## Ba$_6$PS$_2$At$_3$ (space group C2/m)
r2SCAN+rVV10 results
mean Ba Bader volume: 30.3 Å³
mean P Bader volume: 43.1 Å³
mean S Bader volume: 37.5 Å³
mean At Bader volume: 55.0 Å³

## La$_2$In$_2$Si (space group Cmcm)
r2SCAN results
mean La Bader volume: 26.1 Å³
mean In Bader volume: 29.1 Å³
mean Si Bader volume: 31.3 Å³